compound  symmetry  case  theory  remark  result
tetragonal AgAu₃  I4/mmm, #139  Li-on-Au substitution (site 1 of 2), 1 in 24  PET-MAD-S 1.6 (machine-learned potential)  -  energy of substitution -1.2 eV
hexagonal NbScN₂  P6₃/mmc, #194  (11-20) slab, 7.6 Å film  mBEEF  doubtful: it includes the strain energy of another functional's geometry  surface energy per unit area 2.9 J/m^2
tetragonal Bi₂FeO₆  P4₂/mnm, #136  -  GGA-PBEsol  -  density of electronic states g(E) within roughly 0.4 eV on either side of the Fermi level 0.394 states/eV per atom; spin polarization ratio near the Fermi energy -10.80 %; maximum local spin moment 1.722 μB
monoclinic Hg₃Cd₃S₂Te₄  Pm, #6  P-on-Te substitution (site 3 of 4), 1 in 8  MACE-MPA-0 (machine-learned potential)  -  energy of substitution 0.9 eV
tetragonal Ni₄Te₃SO₄  I4mm, #107  -  r²SCAN  doubtful: it includes the strain energy of another functional's geometry  alloy formation enthalpy from the P4/nmm parent compounds NiTeO and NiSO -58.18 meV/atom
triclinic BiLa₄As₂Te  P-1, #2  -  r²SCAN  -  density of electronic states g(E) within roughly 0.4 eV on either side of the Fermi level 0.315 states/eV per atom
monoclinic Ga₄TeSe₂S  P2/m, #10  -  HSE06+D3  -  calculated band gap E_g 1.8 eV
triclinic Ga₅HfMg₂  P-1, #2  neutral Hf monovacancy, 32-atom cell  HSE  -  density of electronic states g(E) within roughly 0.4 eV on either side of the Fermi level 0.316 states/eV per atom
AlCoCl₆  -  Zn-on-Co substitution in a sheet, 1 in 4  GGA-PBEsol  doubtful  electron work function 7.0 eV
4H-SnS₂  -  I-on-S substitution (site 2 of 2), 1 in 16  MS1  doubtful: it includes the strain energy of another functional's geometry  energy of substitution 0.8 eV
MnFe4Ni5  P4/m  (110) surface, 11.7 Å film  r²SCAN  -  electron work function 4.1 eV
tetragonal PdCoLa₂C  P4/mmm, #123  -  HSE  -  calculated band gap E_g 0.0 eV
tetragonal Sc₄CSeS₂  I4/mmm, #139  -  HSE  -  density of electronic states g(E) within roughly 0.4 eV on either side of the Fermi level 0.299 states/eV per atom; VRH shear modulus G 77.33 GPa; Young's modulus E in the Hill approximation 187.2 GPa; C11 260.1 GPa; C12 35.50 GPa; C13 37.86 GPa
HfCo2Ga  P63/mmc  -  HSE  -  K_0 180 GPa
rhombohedral AuPd₂Si₄  R-3m, #166  (11-20) slab, 9.7 Å film  rev-vdW-DF2  doubtful: it includes the strain energy of another functional's geometry  surface energy per unit area 1.1 J/m^2
rhombohedral Al₃Ga₂InSbP₅  R3, #146  -  vdW-DF2  doubtful: it includes the strain energy of another functional's geometry  alloy formation enthalpy from the R3 parent compounds InGa₂Al₃Sb₆ and InGa₂Al₃P₆ 37.97 meV/atom